Simulation summary

titanium ditelluride (space group R-3m), freestanding sheet, number of layers: 4 | mBEEF | density of states N(E) averaged over approximately E_F ± 0.2 eV 0.399 states/eV per atom
HfZr2NbN4 (space group R-3m), (11-20) surface, 8.0 Å thin film | TM | density of states N(E) averaged over approximately E_F ± 0.2 eV 0.585 states/eV per atom